First-principles data

FePd₃ (I4/mmm), (112)-oriented surface, outermost layer FePd₃, subsurface FePd₃
functional: r2SCAN meta-GGA
isotropic part of the surface stress tensor (positive for tension): 2.0 N/m

C10H8CdClN3O2 (P-1), (010) surface, ending in Cl over 2 H
functional: r2SCAN+rVV10
isotropic part of the surface stress tensor (positive for tension): -0.1 N/m

MnPdGe (P6̄2m), (101̄0)-oriented surface, outermost layer Mn, subsurface Ge
functional: r2SCAN meta-GGA
isotropic part of the surface stress tensor (positive for tension): 1.5 N/m

Ba₃YIr₂O₉ (P6₃/mmc), (0001)-oriented surface, outermost layer half a layer of Y, subsurface BaO₃
functional: r2SCAN meta-GGA
isotropic part of the surface stress tensor (positive for tension): 0.0 N/m

Cr₂B₃ (Cmcm), (131)-oriented surface, outermost layer B, subsurface CrB₂
functional: r2SCAN meta-GGA
isotropic part of the surface stress tensor (positive for tension): 4.5 N/m

Sr₂Pd₂Ge (Fdd2), (010)-oriented surface, outermost layer half a layer of Ge, subsurface Sr
functional: r2SCAN meta-GGA
isotropic part of the surface stress tensor (positive for tension): 1.3 N/m

Li4Ba3Bi4 (Immm), (100) surface, ending in Li4Ba3Bi4 over Li4Ba3Bi4
functional: r2SCAN+rVV10
isotropic part of the surface stress tensor (positive for tension): 0.3 N/m

Mo2N (Pbcn), (010) surface, ending in N over 2 Mo
functional: r2SCAN meta-GGA
isotropic part of the surface stress tensor (positive for tension): 0.8 N/m

SrCd₂As₂ (P3̄m1), (101̄2)-oriented surface, outermost layer half a layer of Sr, subsurface Cd
functional: r2SCAN+rVV10
isotropic part of the surface stress tensor (positive for tension): 0.2 N/m

RuRhGa2 (Fm-3m), (111) surface, ending in half a plane of Rh over Ga
functional: r2SCAN meta-GGA
isotropic part of the surface stress tensor (positive for tension): 2.5 N/m

Mg (I4/mmm), (100)-oriented surface, outermost layer Mg, subsurface Mg
functional: r2SCAN meta-GGA
isotropic part of the surface stress tensor (positive for tension): 1.2 N/m

NaSr3TaO6 (R-3c), (11-20) surface, ending in 2 Sr over 2 O
functional: r2SCAN meta-GGA
isotropic part of the surface stress tensor (positive for tension): 0.6 N/m

InGa₂N₃ (Cmc2₁), (100)-oriented surface, outermost layer N, subsurface Ga
functional: r2SCAN meta-GGA
isotropic part of the surface stress tensor (positive for tension): -1.9 N/m

La₃CuN₃ (P4/mmm), (110)-oriented surface, outermost layer La₃CuN₃, subsurface La₃CuN₃
functional: r2SCAN meta-GGA
isotropic part of the surface stress tensor (positive for tension): 1.4 N/m

CoPt (Pmma), (100) surface, ending in CoPt over CoPt
functional: r2SCAN meta-GGA
isotropic part of the surface stress tensor (positive for tension): 3.3 N/m

Hf₄N (Pm3̄m), (111)-oriented surface, outermost layer half a layer of N, subsurface 4 Hf
functional: r2SCAN meta-GGA
isotropic part of the surface stress tensor (positive for tension): -1.1 N/m

Zr₈Co₂IrCu (C222), (010)-oriented surface, outermost layer half a layer of Zr, subsurface 2 Zr
functional: r2SCAN meta-GGA
isotropic part of the surface stress tensor (positive for tension): 0.7 N/m

TiNb₅C₅ (C2/m), (010)-oriented surface, outermost layer TiNb₅C₅, subsurface TiNb₅C₅
functional: r2SCAN meta-GGA
isotropic part of the surface stress tensor (positive for tension): 2.5 N/m

Ba₂CaPd₃O₆ (Fmmm), (010)-oriented surface, outermost layer half a layer of Ba, subsurface Ba
functional: r2SCAN meta-GGA
isotropic part of the surface stress tensor (positive for tension): -0.2 N/m

TbRuB₂ (Pnma), (001)-oriented surface, outermost layer Ru, subsurface Tb
functional: r2SCAN meta-GGA
isotropic part of the surface stress tensor (positive for tension): 1.7 N/m

FePt₂Cu (P4/mmm), (111)-oriented surface, outermost layer FePt₂Cu, subsurface FePt₂Cu
functional: r2SCAN meta-GGA
isotropic part of the surface stress tensor (positive for tension): 3.0 N/m

LuBiO₂ (R3̄m), (011̄2)-oriented surface, outermost layer O, subsurface LuBi
functional: r2SCAN meta-GGA
isotropic part of the surface stress tensor (positive for tension): 0.4 N/m

BaSrAg₃ (Cmcm), (010)-oriented surface, outermost layer Sr, subsurface Ag
functional: r2SCAN meta-GGA
isotropic part of the surface stress tensor (positive for tension): 0.5 N/m

SnC₂O₄ (C2/c), (203̄)-oriented surface, outermost layer O, subsurface C
functional: r2SCAN+rVV10
isotropic part of the surface stress tensor (positive for tension): 0.4 N/m